Computed values

## (-111) facet of monoclinic HfO2 bearing 2.3 terminal and 2.3 bridging hydroxyl (OH) groups per square nanometer, reaction Hf(NEtMe)4 → Hf(NEtMe)3* + NEtMe* (with further changes of bonds; Hf(NEtMe)4 = tetrakis(ethylmethylamido)hafnium), cell footprint 1.31 nm²
ωB97M-V//r2SCAN+rVV10 results
remark: not checked against measurements; other bonds change too
reaction energy (from the separated reactants to the adsorbed products, with the surface annealed): -3.45 eV

## hydroxylated monoclinic ZrO2(-111), with 4.5 bridging OH per nm², carrying the product of O-H* + Ru(PhEt)(Et-chd) → O-Ru(PhEt)(Et-chd·H)*, reaction Ru(PhEt)(Et-chd·H)* + H2 → RuH(PhEt)(Et-chd·H)* + H* (with that H on an atom that held the fragment), cell footprint 1.33 nm²
rev-vdW-DF2//r2SCAN+rVV10 results
remark: not checked against measurements; the reference surface relaxed to a lower form; the surface rearranged as it relaxed
reaction energy (from the separated reactants to the adsorbed products, with the surface annealed): -0.12 eV

## bare Cu(111), reaction Ru(EtCp)2 → C14H17Ru* + H* (by C-H scission; Ru(EtCp)2 = bis(ethylcyclopentadienyl)ruthenium) at a full inhibitor layer of p-toluidine (bound by toluidine → C7H8N* + ½ H2; 4.0 per nm²), 1.48 nm² cell, gas at 10 Pa
transition-state theory on optB88-vdW//r2SCAN+rVV10 results
remark: not checked against measurements; with estimated vibrations
Arrhenius activation energy of the reaction from the adsorbed state (250 °C): 2.46 eV
log10 of the rate constant of the reaction from the adsorbed state in s⁻¹ (250 °C): -9.8
log10 of the reverse rate constant in s⁻¹ (250 °C): 7.8
log10 of the reaction probability per collision (250 °C): -21.3

## bare Ru(0001), reaction Ni(dmap)2 → Ni(dmap)* + dmap* (Ni(dmap)2 = bis(1-dimethylamino-2-propoxo)nickel), 1.57 nm² cell
RPBE//r2SCAN+rVV10 results
remark: r2SCAN+rVV10 missed its lab check on barriers; the adsorbed molecule has a nearly broken bond; the saddle may be that of another motion
activation barrier (from the adsorbed state): -0.28 eV